LiInS2 (space group Pna21) by hybrid DFT (HSE06) => calculated energy band gap 3.34 eV; vs measured: band gap 3.6 eV
galena (lead sulphide) (space group No. 225) by DFT (r2SCAN) => formation enthalpy -0.67 eV/atom; vs measured: formation enthalpy -100.4 kJ/mol (298 K)